| crystal | system | method | remark | ¹¹⁹Sn isotropic hyperfine parameter [MHz] | ¹¹⁹Sn dipolar hyperfine coupling T (A∥ = a_iso + 2T) [MHz] |
|---|---|---|---|---|---|
| rutile SnO₂ | rhodium replacing tin, charge +1, spin 1, about D2h symmetry, nucleus: Sn with 6 O at 2.05 to 2.13 Å, 3.73 Å from the atom with the most spin, mean of 4 alike | PBEsol on HSE06 geometries | the isotropic part lacks core polarization | 18.7 | 0.41 |